Simulation summary

r2SCAN meta-GGA gives NaScAg₂Cl₆ (R3) (remark: doubtful) an orientationally averaged effective hole mass (harmonic average) of 2.975 m₀.

DFT (PBEsol) predicts that Y₄In₂O (I4/mmm) has a formation energy of -1.20 eV per atom.

PET-OMat-S (machine-learned potential) gives L12 PtNi₃ (Pm-3m) (biaxial ε_∥ = +0.5%, (001) plane) (remark: without LO-TO splitting) a top zone-centre optical mode of 254 cm-1.

r2SCAN meta-GGA predicts that distrontium cuprate (Sr₂CuO₃) (Immm) (+2% biaxial strain parallel to (010), zero out-of-plane strain) (remark: without LO-TO splitting) has a top zone-centre optical mode of 520 cm-1.

HISS gives La₄SnSe₃ (I4/mmm) a calculated E_gap of 0.00 eV.

PBEsol+D3 predicts that CsKBrI (R3m) has a B_0 of 16 GPa.

DFT (PBEsol) predicts that Ge₂SnS₂Te (P3m1) has a min. optical phonon freq. at Γ (imag. as negative) of 44.74 cm-1.

r2SCAN meta-GGA predicts that K₂CdSnS₄ (I-4) (pressurized to 2 GPa) has a relative volume change of -7.546 %.

HSE12 gives ordered Ba₀.₇₅Sr₀.₂₅HfO₃ (Amm2) (biaxial ε_∥ = +3.6%, (001) plane) a calculated minimum direct band gap of 5.482 eV.

HSE06 hybrid DFT predicts that ordered Sn₀.₂₅Si₀.₇₅O₂ (Cmmm) (lattice fixed to that of GeSi₃O₈) has a calculated minimum direct band gap of 6.666 eV.

PET-OMat-S (machine-learned potential) gives Bi2SnO5 (Cmc21) a cell volume per atom of 16.5 A^3/atom.

DFT (PBEsol) gives CsLiZnO₂ (P3m1) a n_avg (long-wavelength limit, mean over directions) of 2.076.